{"compound": "In-Zn-O in the amorphous phase (In:Zn at. ratio 1:1)", "system": "In atom (bonded to 5 O at 2.04 to 2.26 Å), melt-quench model no. 4, without defects", "method": "r2SCAN", "remark": "such values missed their lab check, which had only other elements; a learned potential made the glass", "quadrupole coupling C_Q of ¹¹⁵In [MHz]": 115, "field-gradient asymmetry η": 0.70}
{"compound": "indium cluster containing 6 atoms, supported on tungsten(110)", "system": "before reaction with the surface", "method": "PBEsol", "remark": "the same calculation in r2SCAN+rVV10 missed its lab check; a larger cell may hold a lower, longer shape", "energy of the heaped or upright form less the flat-lying form [eV]": 1.08}
{"compound": "CH3NCH2 adsorbed on the Hf/N-terminated HfN(100) surface", "method": "detailed balance with unit sticking on RPBE//rev-vdW-DF2", "remark": "the same calculation in rev-vdW-DF2 missed its lab check on binding energies; the program warned about an electronic state", "log10 of the desorption rate constant in s⁻¹ (200 °C)": 3.1, "log10 of the desorption rate constant in s⁻¹ (300 °C)": 5.5, "log10 of the desorption rate constant in s⁻¹ (400 °C)": 7.2}
{"compound": "pristine NiAl (110) facet", "system": "N atom (in N2; bonded to N) of reacted N2O (split into N2 (on Ni) and O (on Al and Ni)), surface concentration Γ = 1.08 nm⁻²", "method": "RPBE ΔSCF on r2SCAN+rVV10 geometries", "remark": "not checked against measurements; other products may be lower", "core-level N 1s binding-energy shift (relative to N bonded to N and O in gaseous N2O, after adding the adsorbate-free surface's work function) [eV]": -8.43}
{"compound": "InGaZnO4", "space_group": "P2/m", "system": "interstitial H atom adjacent to a Mg dopant on a Zn site, Ga and Zn ordered in rows, charge +1, C1 symmetry, local vibrational mode: the highest of 3, mainly a stretch of O-H", "method": "r2SCAN", "harmonic wavenumber [cm-1]": 3644, "harmonic wavenumber (D in place of the defect's H) [cm-1]": 2645, "harmonic wavenumber (¹⁸O in place of ¹⁶O at an O 0.97 Å from the defect's H) [cm-1]": 3633}
{"compound": "amorphous Al2O3 with 7.2 OH/nm²", "system": "reaction O-H* + MoCl5 → O-MoCl4* + HCl at a full inhibitor layer of ethanol (bound by EtOH + OH* → C2H5O* + H2O; 5.4 per nm²), less one molecule per cell,, A = 1.11 nm² per cell", "method": "r2SCAN+rVV10", "remark": "not checked against measurements; one patch of a glass that a learned potential made; the slab has a lower form", "reaction energy (from the separated reactants to the separated products) [eV]": -0.55}
{"compound": "SiC", "space_group": "P6_3mc", "system": "4H phase, strain applied normal to the (10-10) plane with in-plane lattice vectors fixed", "method": "r2SCAN", "volume change (at 1.2% tensile strain) [%]": 1.2, "volume change (at 3% tensile strain) [%]": 3.0, "volume change (at 6% tensile strain) [%]": 6.0, "volume change (at 9% tensile strain) [%]": 9.0, "volume change (at 12% tensile strain) [%]": 12.0, "volume change (at 15% tensile strain) [%]": 15.0}
{"compound": "polar orthorhombic (Pca21) HfO2", "system": "(101) film at +1% biaxial strain, uniform polarization reversal with the polar and spacer layers swapping roles", "method": "PBEsol", "remark": "the same calculation in r2SCAN+rVV10 missed its lab check; real films switch at far lower fields", "intrinsic coercive field from the path's steepest slope (forward) [MV/cm]": 17.1, "intrinsic coercive field from the path's steepest slope (backward) [MV/cm]": 16.8}
{"compound": "the gas-phase ion-pair formation e⁻ + Rh(Me-amd) → Rh⁺ + Me-amd⁻ + e⁻", "system": "Me-amd: N,N'-dimethylacetamidinato", "method": "PBE0-D3(BJ)//ωB97X-D3(BJ)", "remark": "not checked against measurements; a ground state's spin is unsure; an atom's spin-orbit lowering may be too small", "thermochemical threshold energy at 0 K [eV]": 8.70}
{"compound": "SiO2(101) (α-cristobalite, single SiOH: 4.9 nm⁻²)", "system": "N atom (in C4H14N3Sn; bonded to 2 C and Sn; one of 2 alike) of the adsorbed product of the step O-Sn(NMe2)3* + NH3 → O-Sn(NH2)(NMe2)2* + HNMe2 (earlier: Sn(NMe2)4 binds at O-H and loses NMe2 as HNMe2), surface concentration Γ = 0.61 nm⁻²", "method": "r2SCAN ΔSCF on r2SCAN+rVV10 geometries", "remark": "its lab check passed, but had no case like this; the product may have lower forms", "core-level N 1s binding energy (from the vacuum level of the adsorbate-free surface, calibrated to one measured line) [eV]": 404.13}
{"compound": "water-solvated [Au(OH)(H2O)] complex", "system": "S = 0 state in a linear coordination environment", "method": "ωB97M-V/SMD//B3LYP-D4 with no outer waters", "intrinsic atomic orbital charge on Au [e]": 0.50, "intrinsic atomic orbital charge on the water ligand [e]": 0.17, "intrinsic atomic orbital charge on the hydroxide ligand [e]": -0.67, "intrinsic atomic orbital charge on the most positive H [e]": 0.450}
{"compound": "orthorhombic Hf0.5Zr0.5O2 (space group Pbca, antipolar)", "system": "film constrained in plane to the (111) net of the polar phase, biaxially strained by -3%, own lowest-energy orientation, alloy modeled by one Hf16Zr16O64 SQS", "method": "r2SCAN+rVV10", "effective coordination number of Hf": 6.8, "mean bond length of Hf [Å]": 2.114, "effective coordination number of Zr": 6.8, "mean bond length of Zr [Å]": 2.125, "effective coordination number of O": 3.4, "mean bond length of O [Å]": 2.117}
{"compound": "near-interface V_N in a pseudomorphic Al0.25Ga0.75N/GaN(0001) heterostructure", "system": "1.6 Å into the Al0.25Ga0.75N from interface 2, the N face, (000-1), of GaN against Al0.25Ga0.75N, at a site bonded to 1 Al + 3 Ga", "method": "HSE06", "remark": "one site in one model; a metastable level; this method missed its lab check", "transition level above valence band of Al0.25Ga0.75N (+2/+1) [eV]": 0.62, "transition level below conduction band of Al0.25Ga0.75N (+2/+1) [eV]": 3.10}
{"compound": "beta-Si3N4", "system": "Pt dopant on a Si site, ground-state configuration in each charge state", "method": "r2SCAN", "remark": "not checked against measurements", "relaxation volume (charge -1, Fermi level at the valence band top) [Å³]": 8.3, "relaxation volume (charge -1, Fermi level at the conduction band bottom) [Å³]": 6.0}
{"compound": "Cu", "space_group": "Fm-3m", "system": "freestanding (100) thin film (t = 2.32 nm), 13 monolayers, 300 K, transport along [011]", "method": "r2SCAN", "remark": "not checked against measurements", "ballistic conductance per width (Fermi level shifted by -0.2 eV) [G₀/nm]": 33.6, "ballistic conductance per width (Fermi level shifted by -0.1 eV) [G₀/nm]": 33.9, "ballistic conductance per width (Fermi level shifted by +0.1 eV) [G₀/nm]": 34.4, "ballistic conductance per width (Fermi level shifted by +0.2 eV) [G₀/nm]": 34.9}
{"compound": "atomic Al adsorbed on the Al-terminated (103) surface of Al3Nb (Strukturbericht D0_22)", "system": "unreconstructed, termination with the lowest surface energy", "method": "PBEsol", "remark": "the same calculation in r2SCAN missed its lab check on pure metals' adatoms; uses lower magnetic states in which it wasn't relaxed; this ideal face wouldn't be stable in equilibrium", "migration barrier (along [010]) [eV]": 0.84, "migration barrier (across [010]) [eV]": 0.94}